Simulation summary

- tetragonal Al2NiTa (space group No. 119): EAM (force field) (remark: doubtful: it relaxed to a cell whose proportions differ from the given one's by over 8%) cell volume per atom 15.2 Å3/atom
- β-NOTa(001), 5.1 Å film: rSCAN E_vac − E_CBM 4.94 eV
- polar orthorhombic zirconia, fluorine replacing oxygen (F_{O}) (3-fold site), 12.5% F: DFT (PBE) (remark: doubtful: the run may have ended in a false, metastable or unconverged electronic or spin state) total spin moment per cell 0.000 μ_B, highest spin magnetic moment among all atomic sites 0.000 μ_B
- TiMo (space group Cmmm), (010) surface, 21.0 Å film: RPBE N(E) within ~0.2 eV of EF 1.224 states/eV per atom